DFT results

According to r²SCAN, Sr2MnHfS5 (Cmc21) has a rms displacement along one axis at 0 K (Sr) of 0.046 Å, a rms displacement along one axis at 0 K (Mn) of 0.051 Å, a rms displacement along one axis at 0 K (Hf) of 0.035 Å and a rms displacement along one axis at 0 K (S) of 0.052 Å.
At the r2SCAN+rVV10 level, MgHg2S3 (Cmc21) shows a rms displacement along one axis at 0 K (Mg) of 0.061 Å, a rms displacement along one axis at 0 K (Hg) of 0.048 Å and a rms displacement along one axis at 0 K (S) of 0.055 Å.